## TiVO4 in P-421m, -1% uniaxial strain along [110]
GGA-PBEsol results
length of lattice vector a: 4.535 Å
c lattice constant: 5.786 Å
ρ: 4.544 g/cc
average distance from each atom to its closest neighbor: 1.889 Å
minimum distance from Ti to its nearest neighbors: 1.908 Å
largest Ti–ligand distance in the first coordination shell: 2.010 Å